Computed values

compound  space group  system  theory  result
InAg4  I4/m  substitutional lithium on the silver site (Li_Ag), 3.12% Li  r2SCAN  lattice constant a 6.538 Å; lattice constant c 4.226 Å; mean distance from the doped site to its 12 nearest neighbours 2.926 Å; change in volume per atom -0.410 %
manganese aluminum  Pm-3m  substitutional platinum on the manganese site (Pt_Mn), 25% Pt  r2SCAN  lattice constant a 3.042 Å; mean distance from the doped site to its 8 nearest neighbours 2.635 Å
RbBrCl2  P63/mmc  substitutional selenium on the bromine site (Se_Br), 1 in 8  r2SCAN  lattice constant a 5.341 Å; lattice constant c 14.57 Å; mean distance from the doped site to its 2 nearest neighbours 2.410 Å; change in volume per atom -0.086 %
Zn4ZrHf  F-43m  -  r2SCAN  lattice constant a 7.312 Å